Task: estimate the DFT-PBEsol result for Ru on the Si site at the (103)[010] symmetric tilt grain boundary in C11b WSi2 (solute coverage of one atom per 1.00 nm²) (remark: not checked against measurements).
Answer: Rice-Wang change in work of separation per solute atom, solute at its most stable site on either fracture surface (negative if embrittling) -0.32 eV